Within r²SCAN, interstitial H in amorphous In-Ga oxide (In:Ga = 3:1) (charge -1, as a hydroxyl whose O is bonded to In at 2.19 Å, In at 2.26 Å, In at 2.26 Å, with the next O 1.93 Å from H) (remark: a learned potential made the glass; this method's wavenumbers just missed their lab check) is found to have a harmonic vibrational frequency of the O-H stretch of 3510 1/cm, a bond length d(O-H) of 0.977 Å and a H Bader charge of 0.59 e.
interstitial hydrogen in amorphous indium gallium zinc oxide (In:Ga:Zn = 2:3:1) (charge +1, as a hydroxyl whose O is bonded to Ga at 1.88 Å, In at 2.15 Å, with the next O 1.94 Å from H) was studied in r²SCAN (remark: a learned potential made the glass; this method's wavenumbers just missed their lab check), where its harmonic vibrational frequency of the O-H stretch equals 3531 1/cm, its bond length d(O-H) equals 0.975 Å and its H Bader charge equals 0.61 e.